Calculated properties

the gas-phase ion-pair formation e⁻ + SiFI → SiI⁺ + F⁻ + e⁻ by B2GP-PLYP-D3(BJ)//ωB97X-D3(BJ) (remark: not checked against measurements) -> thermodynamic threshold (T = 0 K) 9.88 eV
the gas-phase dissociative ionization e⁻ + HCNH → HNC⁺ + H + 2 e⁻, parent molecule: iminomethyl radical by CCSD(T)//ωB97X-D3(BJ) (remark: not checked against measurements) -> thermodynamic threshold (T = 0 K) 13.36 eV
reaction GaH$_{2}$(PH$_{3}$)(g) + e⁻ → GaH$_{2}$⁻(g) + PH$_{3}$⁺(g) + e⁻ by ωB97M-V//ωB97X-D3(BJ) (remark: not checked against measurements) -> thermodynamic threshold (T = 0 K) 9.05 eV
gas-phase dissociative electron attachment e⁻ + Mo(NtBu)Me2 → MoMe2 + NtBu⁻ by ωB97M-V//ωB97X-D3(BJ) (remark: not checked against measurements) -> thermodynamic threshold (T = 0 K) 4.14 eV
the gas-phase dissociative electron attachment e⁻ + Ru(allyl)2(cod) → Ru(allyl)(cod)⁻ + allyl, cod: 1,5-cyclooctadiene by ωB97M-V//ωB97X-D3(BJ) (remark: not checked against measurements) -> thermodynamic threshold (T = 0 K) 1.32 eV
gas-phase dissociative electron attachment e⁻ + Mg(thd)2 → Mg(thd)⁻ + thd, thd: 2,2,6,6-tetramethyl-3,5-heptanedionato by B2GP-PLYP-D3(BJ)//ωB97X-D3(BJ) (remark: not checked against measurements) -> thermodynamic threshold (T = 0 K) 5.10 eV
CH⁻ + CH channel of DEA to gaseous C$_{2}$H$_{2}$, parent molecule: acetylene by PBE0-D3(BJ)//ωB97X-D3(BJ) (remark: not checked against measurements) -> thermodynamic threshold (T = 0 K) 8.56 eV
gas-phase dissociative electron attachment e⁻ + Nb(NtBu)Cl3 → NbCl3 + NtBu⁻ by PBE0-D3(BJ)//ωB97X-D3(BJ) (remark: not checked against measurements; the double hybrid and the other functionals disagree) -> thermodynamic threshold (T = 0 K) 5.29 eV